First-principles data

Formula & System & Method & Remark & Mean static permittivity (at fixed strain) & Static permittivity normal to the film (at fixed strain, with its long axis at about 55° to the film's normal, its twofold axis at about 55° to the film's normal and the normal within its obtuse angle) & Mean optical permittivity & Lowest principal static permittivity (at fixed strain) & Middle principal static permittivity (at fixed strain) & Highest principal static permittivity (at fixed strain) \\
\hline
vacancy-compensated Ga-doped ZrO₂ (monoclinic, P21/c) with 12.5% Ga on cation sites and 3.12% vacancies on O sites & εxx = εyy = +2% referred to the polar phase's (111) plane, this phase's own lowest-energy orientation, one SQS realization, Zr₂₈Ga₄O₆₂ & r2SCAN+rVV10 & not checked against measurements & 21.0 & 22.1 & 4.89 & 18.8 & 21.9 & 22.5 \\